DFT results

Q: What does GGA-PBEsol give for the band of the O-H stretch of hydrogen-bonded OH bonded to Si (the higher in wavenumber of 2 such; one mode per cell) at the reacting site after the step O-H* + SiMe3(OMe) → O-SiMe2(OMe)* + CH4 on α-cristobalite SiO2(101) with 4.9 single silanols per nm² (1.6 nm² cell) (remark: not checked against measurements; the product may have lower forms; rough, from few k-points)?
A: The in-plane infrared intensity Ix + Iy per cell is 490 km/mol.

Q: What does r2SCAN+rVV10 give for the band of the bend of SiH bonded to three Si (8 modes per cell) beside the reacting site before the step GeCl4(g) → GeCl3* + Cl* (at two bonded surface atoms (bare Si and bare Si)) on H-terminated Si(110) (apart from the reaction site) (1.3 nm² cell) (remark: not checked against measurements)?
A: The infrared band strength per cell for out-of-plane polarisation is 4.8 km/mol.